* Y6WO12 (R-3): HSE06 minimum vertical separation between the two lowest conduction bands near the CBM (HSE06, up to 5 eV) 0.08 eV
* PbAlO(BO3) (Pnma, orthorhombic): HSE06 minimum vertical separation between the two lowest conduction bands near the CBM (HSE06, up to 5 eV) 0.33 eV